First-principles data

[r²SCAN+U] MgTi3O6 (magnesium titanium oxide) (space group R-3): V/N = 10.9 Å3/atom